We ran DD-PBE0 on HSE06 geometries on an In substitutional on Ga complexed with a Mn substitutional on Ga in gallium nitride (charge -1, spin 5/2, about Cs symmetry, nucleus: Mn with 4 N at 2.06 to 2.07 Å, part of the defect and with the most spin) (remark: not checked against measurements) and found that its ⁵⁵Mn quadrupole coupling constant CQ is -7.58 MHz. When a Fe substitutional on Si in hafnium silicate in I41/amd is calculated with hybrid DFT (HSE06), the d_min(Fe–O), q = -1 is 1.81 Å, the Fe displacement from the ideal lattice site, charge state -1 is 0.00 Å, the d_min(Fe–O), q = -2 is 1.88 Å and the Fe displacement from the ideal lattice site, charge state -2 is 0.00 Å. We ran rev-vdW-DF2 on interstitial O in the Ir(100) subsurface (1.7 oxygen atoms per nm², in the most stable of the sites lying up to 2.15 Å under the surface) (remark: the real surface reconstructs, unlike this one) and found that its largest shift in a host atom's position is 0.66 Å and its elastic strain energy stored in the host lattice is 2.42 eV. We ran DFT (r2SCAN) on an O atom (bonded to 4 Zn; 2.48 Å from the defect) at an O vacancy with one H 2.2 Å away (charge -1; as H on metal; the missing O was bonded to 4 Zn; the metals nearest to the vacant site are Zn at 1.6 Å, Zn at 1.6 Å, Zn at 1.9 Å, Zn at 2.3 Å and Zn at 3.4 Å) in amorphous In-Zn mixed oxide with a molar In-to-Zn ratio of 1:5 (remark: not checked against measurements; a learned potential made the glass; it may ionize in a larger cell; metals trap two of the electrons, and in HSE06 such forms are almost never as stable as charge +1; without the cell's charged background, about 0.2 eV higher per unit of positive charge; with the core hole its sign may differ) and found that its initial-state O 1s core-level binding energy shift relative to the O average in the defect-free film is 0.27 eV and its ΔEB(O 1s, initial state) with respect to the same site in the defect-free cell is -0.39 eV. We ran rev-vdW-DF2 with HSE06 band edges on a Cr substitutional on Al in luzonite AlAs4Ga3 in P-43m (ordered structure, atoms exchanged with the bulk elements) (remark: not checked against measurements) and found that its formation energy (EF = Eg/2) is 2.18 eV and its most stable charge state with the Fermi level at midgap is 0.00 e. We ran r2SCAN+rVV10 on the reaction (O)2BCl* + H2O → (O)2B(OH)* + HCl (co-reactant's ligand exchange; following O-H* + BCl3 → O-BCl2* + HCl and then O-H* + O-BCl2* → (O)2BCl* + HCl; the grafted B is bonded to two O of the surface) on a-SiO2 surface with an areal OH density of 4.1 × 10¹⁴ cm⁻² (1.45 nm² supercell) (remark: one patch of a glass that a learned potential made; so low a frequency is only rough) and found that its lower bound on the magnitude of the TS imaginary frequency is 192 cm-1. When the gas-phase dissociative ionization e⁻ + AlMe2(NHtBu) → AlMe(NHtBu)⁺ + CH3 + 2 e⁻ is calculated with CCSD(T)//ωB97X-D3(BJ) (remark: not checked against measurements), the thermochemical onset at 0 K is 9.45 eV. We ran DFT-PBEsol on a freestanding 1.19 nm thick membrane with (0001) surface orientation, made of cobalt in P63/mmc (6-atomic-layer slab, ordered H adsorption on the top side at a coverage of 9.6 × 10¹⁴ atoms/cm²) (remark: this method missed its lab check on elements' work functions) and found that its WF (avg. of top and bottom faces) is 5.08 eV. When a Zn atom (bonded to 4 O; 3.02 Å from the defect) at an O vacancy (charge +2; the missing O was bonded to 1 In and 2 Ga; nearest metals In at 2.4 Å, Ga at 2.4 Å, Zn at 2.7 Å, Zn at 2.8 Å and Zn at 3.0 Å) in amorphous In-Ga-Zn oxide (In:Ga:Zn = 1:2:1) is calculated with HSE06 on r2SCAN geometries (remark: such values missed their lab check; a learned potential made the glass), the ⁶⁷Zn NMR quadrupolar coupling parameter C_Q is 19.4 MHz. We ran ωB97M-V/SMD//B3LYP-D4 on the first saddle point for aqueous HF etching of the Si-O bond of Si(CH3)(OH)2-OSiH3, modelling a low-k organosilicate (no further explicit waters, etchant at 1 mol/L, associative path; at this point: Si-F forms and H transfer) and found that its Wiberg bond index (WBI) for the Si-O bond to the departing group is 0.69, its charge of the central Si in Knizia's intrinsic atomic orbital scheme is 1.84 e, its leaving-oxygen IAO charge is -1.03 e and its WBI of the forming Si–F bond is 0.20. We ran r2SCAN molecular dynamics on the recoil ejection of F from the surface of initially bare amorphous HfO2, with O replaced by 2 F at 0.8 per nm² (F atom 0.57 Å below the topmost atom, with 2 F-Hf bonds to the surface, 9.467 eV recoil along the outward surface normal, 1.19 nm² cell, 0 K, single trajectory) (remark: the fragment may still share charge with the slab where its flight was stopped; a learned potential made the glass) and found that its surface-normal KE of F (t = 5.58 fs) is 8.62 eV, its surface-normal KE of F (t = 11.57 fs) is 7.09 eV, its surface-normal KE of F (t = 17.05 fs) is 5.83 eV, its surface-normal KE of F (t = 24.31 fs) is 4.57 eV, its surface-normal KE of F (t = 32.37 fs) is 3.61 eV and its surface-normal KE of F (t = 41.22 fs) is 2.93 eV. When the reaction Me* → CH2* + H* (ligand's decomposition on a metal; following CH4 → Me* + H) on clean Al(111) (1.10 nm² surface cell) is calculated with transition-state theory on rev-vdW-DF2//r2SCAN+rVV10, the log₁₀ of the first-order rate constant for barrier crossing at 100 °C, in s⁻¹ is -9.9, the log₁₀ of the first-order rate constant for barrier crossing at 200 °C, in s⁻¹ is -5.2, the log₁₀ of the first-order rate constant for barrier crossing at 300 °C, in s⁻¹ is -2.2 and the log₁₀ of the first-order rate constant for barrier crossing at 400 °C, in s⁻¹ is 0.0.